| compound | symmetry | system | method | remark | E_bind (> 0 attractive, < 0 repulsive) [eV] |
|---|---|---|---|---|---|
| CuAl2 | I4/mcm, no. 140 | Ti_Al + N_i defect complex, θ phase, supercell of 96 sites, pair separation 1.92 Å, 1 common host neighbour, N coordinated by 3 Al | RPBE on rescaled r2SCAN geometries | not checked against measurements; may not be converged with the k-mesh | 0.093 |